DFT results

[HSE06 on r²SCAN geometries] InGaZnO4 (amorphous, low density, 5.24 g/cm³), O atom (bonded to 1 In and 3 Zn; 3.10 Å from the defect) at an O vacancy holding two H (charge 0; as two H on metals; the missing O was bonded to 2 In and 2 Zn; nearest metals Zn at 2.1 Å, In at 2.2 Å, Zn at 2.6 Å, In at 3.2 Å and Ga at 3.4 Å) (remark: such values missed their lab check; a learned potential made the glass; includes a lasting rearrangement of the glass): oxygen-17 quadrupolar coupling C_Q = 2.14 MHz